Computed values

When AlPO4 (P3221) is measured, the density is 2.64 g/cm³ (berlinite). With derived from the RPA on the volume (on r2SCAN's orbitals), we obtain for berlinite (AlPO4) (#154) a mass density ρ within the random phase approximation (RPA) of 2.62 g/cm^3. Calculations on TiVSi4 (#181) with derived from the RPA on the volume (on r2SCAN's orbitals) yield a mass density ρ within the random phase approximation (RPA) of 4.35 g/cm^3.